[DFT-r2SCAN] LiBe2AlO4 (space group P3m1): compression modulus = 183 GPa
[a learned potential, on a structure that the potential relaxed and DFT didn't] CaCeEuYBi2Au2O12 (space group P1): V_MLIP (MLIP-relaxed geometry, not DFT-relaxed) = 14.08 Å^3/atom, MLIP formation energy (MLIP-relaxed structure, no DFT relaxation) = -2.167 eV/atom, MLIP energy above competing phases (MLIP-relaxed structure, no DFT relaxation) = 79 meV per atom